Computed values

We ran DFT-HSE06 on Ni4Pd5 (space group I4/mmm) and found that its calculated band gap is 0.0 eV.

When GeS (space group P3m1) is calculated with DFT-HSE06, the calculated band gap is 1.2 eV. In experiments on GeS (Pnma), the band gap is 1.65 eV.

When SrFeTeO6 (space group P-31c, no. 163) is calculated with DFT-HSE06, the calculated band gap is 1.5 eV.

We ran DFT-HSE06 on Mn2NbS6 (space group C2/m) and found that its calculated band gap is 0.0 eV.

When Ag3SnF7 (space group Cm, no. 8) is calculated with DFT-HSE06, the calculated band gap is 2.9 eV.

When Ag5SbS4 (space group Immm, no. 71) is calculated with DFT-HSE06, the calculated band gap is 0.4 eV. In the lab, Ag5SbS4 (stephanite, Cmc21) shows a band gap of 1.6 eV.

When CaCr(CO3)2 (space group P-1, no. 2) is calculated with DFT-HSE06, the calculated band gap is 3.8 eV.

When Co(H3PO4)2(H2PO4)2 (space group P-1, no. 2) is calculated with DFT-HSE06, the calculated band gap is 5.0 eV.

We ran DFT-HSE06 on KCuNiSe3 (space group P21/m) and found that its calculated band gap is 0.0 eV.

We ran DFT-HSE06 on K2CaCeTe4 (space group P2/m, no. 10) and found that its calculated band gap is 1.2 eV.

When NdRh3Si2 (space group P6/mmm) is calculated with DFT-r2SCAN (remark: 4f levels left out), the calculated band gap is 0.0 eV.

When TiV2Ir9 (space group P4/mmm, no. 123) is calculated with DFT-r2SCAN, the calculated band gap is 0.0 eV.

We ran DFT-HSE06 on MgPd6Te (space group P4/mmm, no. 123) and found that its calculated band gap is 0.0 eV.

When CsLi2CeCl6 (space group R-3, no. 148) is calculated with DFT-HSE06, the calculated band gap is 4.8 eV.

We ran DFT-r2SCAN on Ta6V5Ru (space group Immm, no. 71) and found that its calculated band gap is 0.0 eV.

We ran DFT-HSE06 on Y4NiTeSe2 (space group P2/m, no. 10) and found that its calculated band gap is 0.0 eV.

When K2NaErBr6 (space group P21/c, no. 14) is calculated with DFT-HSE06 (remark: 4f levels left out), the calculated band gap is 5.9 eV.

We ran DFT-r2SCAN on Ca2LaAg9 (space group R-3m, no. 166) and found that its calculated band gap is 0.0 eV.

When TlAgBaI4 (space group P21/m) is calculated with r2SCAN+rVV10, the calculated band gap is 3.1 eV.

When Ba3ThSe5S2 (space group Imm2, no. 44) is calculated with DFT-HSE06, the calculated band gap is 2.5 eV.

We ran DFT-HSE06 on C12H6Br4O4S (space group C2/c, no. 15) and found that its calculated band gap is 4.0 eV.

When NaW2O2Br6 (space group Imm2) is calculated with r2SCAN+U+rVV10, the calculated band gap is 0.0 eV.

We ran DFT-HSE06 on Ag5OF4 (space group I4/m, no. 87) and found that its calculated band gap is 0.0 eV.

When K2Mg2Ge2O7 (space group P-31m, no. 162) is calculated with DFT-HSE06, the calculated band gap is 5.5 eV.